SiH2(ads) → SiH(ads) + H(ads) on CoSi(100) with mixed Co/Si termination was studied in RPBE//rev-vdW-DF2 (remark: the top lies below the separated reactants or products), where its transition-state energy relative to the adsorbed reactant equals 0.21 eV. the gas-phase dissociative electron attachment e⁻ + TiCl2(NMe2)2 → TiCl2(NMe2)⁻ + NMe2 was studied in PBE0-D3(BJ)//ωB97X-D3(BJ) (remark: not checked against measurements), where its thermochemical threshold at 0 K equals 1.88 eV. Pca2₁ Hf0.5Zr0.5O2 ((001) film, +1% biaxial strain, one Hf16Zr16O64 SQS) was studied in r2SCAN+rVV10, where its effective coordination number of hafnium equals 6.7, its average first-shell bond length of Hf equals 2.140 Å, its effective coordination number of zirconium equals 6.7, its average first-shell bond length of Zr equals 2.153 Å, its effective coordination number of oxygen equals 3.4 and its average first-shell bond length of O equals 2.145 Å. Within CCSD(T)//ωB97X-D3(BJ), gaseous WH2Cl2 (name: dichlorodihydridotungsten) (remark: not checked against measurements) is found to have an ionisation energy (vertical) of 8.41 eV, an adiabatic ionization energy of 8.14 eV, a vertical electron affinity (VEA) of 1.42 eV, an adiabatic EA of 1.83 eV and a vertical photodetachment energy of the anion of 2.21 eV. Within r²SCAN, ruthenium monosilicide (RuSi) [#221] (under uniaxial tension along [110], all other stress components relaxed) (remark: past the first instability in r2SCAN) is found to have a separation of the ruthenium–silicon neighbours most extended by the load at 22.5% applied tensile strain of 2.907 Å, a separation of the ruthenium–silicon neighbours most extended by the load at 25% applied tensile strain of 2.951 Å, a separation of the ruthenium–silicon neighbours most extended by the load at 27.5% applied tensile strain of 2.996 Å and a separation of the ruthenium–silicon neighbours most extended by the load at 30% applied tensile strain of 3.041 Å. Within r2SCAN+rVV10, a single Au adatom on clean TiN(100) (remark: this method missed its lab check on barriers; the program warned about an electronic state) is found to have a surface migration energy by the hopping mechanism, easiest direction of 0.046 eV. the first transition state in the aqueous cleavage of the Si-O bond of Si(OH)3-OZr(OH)3 (a cluster model of a silicate of Zr) by HF (3 further explicit waters, etchant at 1 mol/L, associative path; at this point: Si-F forms and H transfer) was studied in B3LYP-D4/C-PCM, where its Si–O distance to the leaving group equals 1.696 Å, its magnitude of the imaginary frequency ν‡ equals 183 cm-1, its bond-forming Si–F distance equals 2.259 Å and its angle between the incoming and leaving groups at the reaction center equals 78 °. An ordered monolayer of the thiol C11H24S (R-SH → RS* + H*, R = undecyl, H* on a surface anion) on pristine (101) face of TiO2 in the anatase structure (coverage 5.17 molecules nm⁻², 2 per surface cell) was studied in rev-vdW-DF2 (remark: this kind of calculation missed its lab check; protons moved, so the layer isn't quite the equation's product), where its coating thickness t (highest atom of the surface before coating to highest atom of the monolayer, H ignored) equals 13.5 Å.